Calculated properties

r2SCAN meta-GGA run on tetragonal FeCoPt₂ [P4/mmm] finished: interband part of Im ε(ω) at a photon energy of 0.5 eV = 9.2, interband part of Im ε(ω) at a photon energy of 0.75 eV = 15, interband part of Im ε(ω) at a photon energy of 1 eV = 17, interband part of Im ε(ω) at a photon energy of 1.25 eV = 30, interband part of Im ε(ω) at a photon energy of 1.5 eV = 33, interband part of Im ε(ω) at a photon energy of 2 eV = 31
r2SCAN meta-GGA run on orthorhombic ordered Ta₀.₅Nb₀.₅PdB [Amm2] finished: interband part of Im ε(ω) at a photon energy of 3 eV = 20, interband part of Im ε(ω) at a photon energy of 5 eV = 9.8
r2SCAN meta-GGA run on monoclinic Ta₅NbC₆ [C2/m] finished: interband part of Im ε(ω) at a photon energy of 3 eV = 6.1, interband part of Im ε(ω) at a photon energy of 5 eV = 14
r2SCAN+rVV10 run on rhombohedral La₂PtTe [R3m] finished: interband part of Im ε(ω) at a photon energy of 3 eV = 8.3, interband part of Im ε(ω) at a photon energy of 5 eV = 6.8